We ran DFT-PBEsol on La3YAl4O12 (lanthanum yttrium aluminum oxide) (#229) and found that its length of lattice vector a is 7.496 Å, its ρ is 6.352 g/cm^3, its ⟨dNN⟩ is 2.028 Å, its shortest O nearest-neighbour distance is 1.874 Å and its maximum first-shell O–neighbour separation r_max is 1.874 Å.

When ordered Mg0.5Zn0.5In2O4 (#216) (external pressure of 9 GPa) is calculated with DFT-PBE, the length of lattice vector a is 8.861 Å, the ρ is 6.464 g/cm^3, the ⟨dNN⟩ is 2.046 Å, the shortest Zn nearest-neighbour distance is 1.998 Å, the maximum first-shell Zn–neighbour separation r_max is 1.998 Å and the ΔV/V0 is -5.699 %.

When SrIn2HfO6 (strontium indium hafnium oxide) (#155) (external pressure of 12 GPa) is calculated with DFT-PBEsol, the length of lattice vector a is 5.679 Å, the unit cell dimension c is 13.18 Å, the ρ is 8.009 g/cm^3, the ⟨dNN⟩ is 2.048 Å and the mean distance between the indium site and the 6 closest atoms is 2.100 Å.

We ran DFT-r2SCAN on Hf2TaNbC4 (C2/m) and found that its length of lattice vector a is 10.69 Å, its cell parameter along the b axis is 3.210 Å, its unit cell dimension c is 5.565 Å, its ρ is 11.99 g/cm^3, its ⟨dNN⟩ is 2.257 Å and its cell angle beta (conventional cell) is 100.0 degrees.

We ran DFT-PBE on ZrTi2MoSi8 (zirconium titanium molybdenum silicide) (#21) (under uniaxial strain of -2.4% in the [001] direction) and found that its length of lattice vector a is 8.391 Å, its cell parameter along the b axis is 8.720 Å, its unit cell dimension c is 4.726 Å, its ρ is 4.875 g/cm^3, its ⟨dNN⟩ is 2.548 Å and its shortest Zr nearest-neighbour distance is 2.654 Å.

We ran rev-vdW-DF2 on Zn5Ge3O8 (#8) (external pressure of 1 GPa) and found that its length of lattice vector a is 4.729 Å, its cell parameter along the b axis is 4.100 Å, its unit cell dimension c is 19.32 Å, its ρ is 6.003 g/cm^3 and its ⟨dNN⟩ is 1.941 Å.

When SiCO4 (#65) (external pressure of 1 GPa) is calculated with PBE+D3(BJ), the length of lattice vector a is 6.022 Å, the cell parameter along the b axis is 6.297 Å, the unit cell dimension c is 2.410 Å, the ρ is 3.782 g/cm^3, the ⟨dNN⟩ is 1.623 Å and the shortest Si nearest-neighbour distance is 1.669 Å.

When ordered NiS0.5Se0.5 (#187) is calculated with DFT-PBEsol, the length of lattice vector a is 3.524 Å, the unit cell dimension c is 5.118 Å, the ρ is 6.890 g/cm^3, the ⟨dNN⟩ is 2.391 Å, the shortest Se nearest-neighbour distance is 2.431 Å and the maximum first-shell Se–neighbour separation r_max is 2.431 Å.